Simulation summary

According to rVV10, a sheet of Pt3SSe2Te3 (Cm) (1 layer) has an energy of cleavage of 0.63 J/m^2.
According to r2SCAN meta-GGA, Sc4V3FeO12 (P-1, triclinic) has a volume of 10.2 Å3/atom.